DFT results

We ran r2SCAN shifted to the HSE06 gap on monoclinic Na9GdSi4S12 (C2) and found that its refractive index n at 589 nm for polarisation normal to (100) is 2.02, its nc(589 nm) is 2.11 and its n (E ∥ b, λ = 589 nm) is 2.11. When tetragonal K2PtCl4 (P4/mmm) is calculated with r2SCAN+rVV10 shifted to the HSE06 gap, the refractive index for 589 nm light polarised normal to the c axis is 1.83 and the nc(589 nm) is 1.66. Measurements on it find a refractive index of 1.683 (at 589 nm, in the basal plane) and a refractive index of 1.553 (at 589 nm, along c). When orthorhombic SrCaCdAs2 (Cmc21) is calculated with r2SCAN+rVV10 shifted to the HSE06 gap, the n (E ∥ a, λ = 589 nm) is 3.68, the n (E ∥ b, λ = 589 nm) is 3.74 and the nc(589 nm) is 3.46. When Pb2PuO5 (C2/m) is calculated with r2SCAN shifted to the HSE06 gap, the n (λ = 589 nm, E at 27° to c) is 2.28, the n (E ∥ b, λ = 589 nm) is 2.39 and the RI at 589 nm (vibration direction 54° from a) is 2.52.